DFT results

At the r2SCAN+rVV10 level, the reaction N-AlEt2* + NH3 → N-AlEt(NH2)* + C2H6 (co-reactant's ligand exchange; following N-H* + AlEt3 → N-AlEt2* + C2H6; the grafted Al is bonded to one N and one NH2 of the surface) on AlN(10-10), with one NH2 on each top Al and one H on each top N (0.93 nm² cell) shows a length of the new Al-N bond in the product of 1.80 Å.